Calculated properties

crystal & space group & case & functional & remark & result \\
\hline
GaAs & F-43m & Te migration by the vacancy mechanism, zinc-blende, on As's site, paired with a vacancy of As, charge +2 & DFT-HSE06 & The guest and the vacancy have formal charges of one sign, so they may repel, and be kept together only by the definition; The lowest form's or the saddle's largest moves, in the smaller cell and then in HSE06, add up to over 0.8 Å, so HSE06's value is less sure & E$_{mig}$ for 3D diffusion 2.81 eV \\
Y2O3 & - & Y migration by the vacancy mechanism, bixbyite, charge -3 & CCSD(T) embedded in RPA+ & not checked against measurements & single-hop diffusion barrier at the second-shortest hop distance of 3.53 Å 3.01 eV \\
aluminum nitride (AlN) & - & interstitial Fe (Fe$_\text{i}$) diffusion, net charge 0, unpaired electrons: 2 & DFT-HSE06 & 2 of the search's elastic bands or relaxations gave no result, which could hide a lower path & barrier to migration along the (0 0 1) plane 1.08 eV \\
indium phosphide (InP) & - & interstitial As (As$_\text{i}$) diffusion, singly positive & DFT-HSE06 & The lowest form's or the saddle's largest moves, in the smaller cell and then in HSE06, add up to over 0.8 Å, so HSE06's value is less sure & barrier to long-range migration in 3D 0.73 eV \\
gallium phosphide (GaP) & - & interstitial N (N$_\text{i}$) diffusion, singly negative & RPA+ on r2SCAN's orbitals & - & barrier to long-range migration in 3D 1.95 eV \\
monoclinic hafnium oxide & - & Vac$_\text{Hf}$-mediated In$_\text{Hf}$ diffusion, net charge -5 & DFT-r2SCAN & The guest and the vacancy have formal charges of one sign, so they may repel, and be kept together only by the definition & migration energy along [0 0 1] 2.92 eV; energy at the top of the highest solute-atom jump 1.10 eV; upper bound on the migration barrier in the (1 0 0) plane 2.98 eV; upper bound to the energy barrier for migration in three dimensions 3.83 eV \\
zircon-type ZrSiO$_{4}$ & - & interstitial Ti (Ti$_\text{i}$) diffusion, doubly positive, unpaired electrons: 2 & RPA+ on HSE06's orbitals & this method missed its lab check & migration energy along the [0 0 1] direction 0.32 eV \\
gallium nitride (GaN) & - & interstitial O (O$_\text{i}$) diffusion, net charge 0 & RPA+ on HSE06's orbitals & this method missed its lab check & hopping barrier within the (0 0 1) plane 1.86 eV \\
SnO2 & - & Mo migration by the interstitial mechanism, rutile, charge +3, unpaired electrons: 3 & RPA+ on HSE06's orbitals & At the lowest form or the saddle a carrier is only weakly bound, and spreads over much of the supercell; If the spin changes on the way, to 1 unpaired electrons, the barrier in r2SCAN could be as low as 1.38 eV; If the spin changes on the way, to 1 unpaired electrons, the barrier in HSE06 could be as low as 1.51 eV; HSE06's own value at that k-point differs by 0.45 eV from that with the cell's usual sampling, so the defect's levels disperse or its state differs; The program warned of gap_may_close; this method missed its lab check & migration energy along the [1 0 0] direction 1.82 eV \\
bulk 2H-tungsten disulfide & - & interstitial Zn (Zn$_\text{i}$) diffusion, doubly positive & DFT-HSE06 & - & barrier to migration along the (0 0 1) plane 0.50 eV \\
zinc oxide (ZnO) & - & interstitial S (S$_\text{i}$) diffusion, net charge 0 & DFT-HSE06 & - & E$_{mig}$ for 3D diffusion 0.82 eV \\
WSe2 & P63/mmc & B migration by the interstitial mechanism, bulk 2H, charge +1 & DFT-r2SCAN & - & barrier to migration along the (0 0 1) plane 0.84 eV; upper bound to the energy barrier for migration in three dimensions 1.80 eV \\
3C-silicon carbide & - & interstitial Na (Na$_\text{i}$) diffusion, singly positive & CCSD(T) embedded in RPA+ & this method missed its lab check & barrier to long-range migration in 3D 2.01 eV \\
zircon-type hafnium silicate & - & interstitial Fe (Fe$_\text{i}$) diffusion, triply positive, unpaired electrons: 5 & DFT-r2SCAN & - & migration energy along [0 0 1] 0.34 eV; upper bound to the energy barrier for migration in three dimensions 1.66 eV \\
zincblende boron nitride & - & interstitial Cr (Cr$_\text{i}$) diffusion, doubly positive, unpaired electrons: 2 & DFT-r2SCAN & this method missed its lab check & barrier to long-range migration in 3D 2.30 eV \\
GeO2 & P3121 & S migration by the vacancy mechanism, α-quartz, on O's site, paired with a vacancy of O, charge +2 & DFT-r2SCAN & - & migration energy along [0 0 1] 2.82 eV; energy at the top of the highest solute-atom jump 1.98 eV; upper bound to the energy barrier for migration in three dimensions 2.89 eV \\